Calculated properties

1. LiSr4CuNi2N4 in #65, double counting: fixed, bands: pbesol, kelvin: 600: PBEsol+DMFT at 600 K with a fixed double counting DMFT magnetic-ion character of the band-edge states (lesser of the two edge values, 0 if there is no gap or a broad band defines it) 48 %